DFT results

formula  system  functional  remark  thermodynamic threshold (T = 0 K) [eV]
ionizing collision of an electron with a free WO$_2$Cl molecule producing WO$_2$ + Cl⁺ + 2e  -  ωB97M-V//ωB97X-D3(BJ)  not checked against measurements; spin-contaminated  17.83
gas-phase dissociative ionization e⁻ + Nb(NtBu)(NEt2) → Nb(NtBu)⁺ + NEt2 + 2 e⁻  -  B2GP-PLYP-D3(BJ)//ωB97X-D3(BJ)  not checked against measurements; a ground state's spin is unsure  9.85
gas-phase dissociative ionization e⁻ + AsH2(NHMe) → AsH(NHMe) + H⁺ + 2 e⁻  -  r²SCAN-D4//ωB97X-D3(BJ)  not checked against measurements  16.39
gas-phase ion-pair process e⁻ + GaF(OH) → GaF⁺ + OH⁻ + e⁻  -  B2GP-PLYP-D3(BJ)//ωB97X-D3(BJ)  not checked against measurements  10.70
electron-induced dipolar dissociation of gaseous CH$_2$FCF$_3$ into F⁻ and rearranged CF$_3$CH$_2$⁺  parent molecule: 1,1,1,2-tetrafluoroethane  r²SCAN-D4//ωB97X-D3(BJ)  not checked against measurements  10.27
gas-phase dissociative electron attachment e⁻ + HfMe(NMe2)2 → HfMe(NMe2)⁻ + NMe2  -  PBE0-D3(BJ)//ωB97X-D3(BJ)  not checked against measurements  3.64
gas-phase dissociative electron attachment e⁻ + BMe2(OiPr) → BMe(OiPr) + CH3⁻  -  PBE0-D3(BJ)//ωB97X-D3(BJ)  not checked against measurements  4.29
gas-phase dissociative electron attachment e⁻ + IrCp → Ir⁻ + Cp  -  ωB97M-V//ωB97X-D3(BJ)  not checked against measurements  1.51
ionizing collision of an electron with a free OsCl$_4$ molecule producing OsCl$_3$ + Cl⁺ + 2e  -  ωB97M-V//ωB97X-D3(BJ)  not checked against measurements; a ground state's spin is unsure  15.67
gas-phase dissociative electron attachment e⁻ + BMe3(NH3) → BMe2(NH3)⁻ (as loosely held pieces) + CH3  -  r²SCAN-D4//ωB97X-D3(BJ)  not checked against measurements  4.45
ion-pair production in the gas phase (e + SeH(NH$_2$) → Se(NH$_2$)⁺ + H⁻ + e)  -  ωB97M-V//ωB97X-D3(BJ)  not checked against measurements; spin-contaminated  10.54
gas-phase dissociative ionization e⁻ + InH2(NHMe) → InH(NHMe)⁺ + H + 2 e⁻  -  ωB97M-V//ωB97X-D3(BJ)  not checked against measurements  9.61